Simulation summary

Within scalar-relativistic r2SCAN, the magnesium–silicon neutral-atom pair in isolation (lowest electronic state found, the interaction energy over the bare nuclei's repulsion) (remark: not checked against measurements) is found to have a screening function (1.4 Å apart) of 0.00725, a screening function (1.5 Å apart) of 0.00564, a screening function (1.6 Å apart) of 0.00410, a screening function (1.8 Å apart) of 0.00167, a screening function (2 Å apart) of 8.77e-05 and a screening function (2.2 Å apart) of -0.000821. Within scalar-relativistic r2SCAN, an isolated pair of neutral He and Bi atoms (lowest electronic state found, the interaction energy over the bare nuclei's repulsion) (remark: not checked against measurements; lacks spin-orbit coupling, which matters here) is found to have a screening function (3.25 Å apart) of 6.26e-05. Within scalar-relativistic r2SCAN, an isolated pair of neutral Li and Ge atoms (lowest electronic state found, the interaction energy over the bare nuclei's repulsion) (remark: not checked against measurements) is found to have a screening function (0.3 Å apart) of 0.172, a screening function (0.35 Å apart) of 0.140, a screening function (0.4 Å apart) of 0.116, a screening function (0.45 Å apart) of 0.0976, a screening function (0.5 Å apart) of 0.0822 and a screening function (0.6 Å apart) of 0.0575. Within scalar-relativistic r2SCAN, the scandium–xenon neutral-atom pair in isolation (lowest electronic state found, the interaction energy over the bare nuclei's repulsion) (remark: not checked against measurements) is found to have a screening function (3.25 Å apart) of 2.82e-05, a screening function (3.5 Å apart) of 1.61e-05 and a screening function (3.75 Å apart) of 8.49e-06.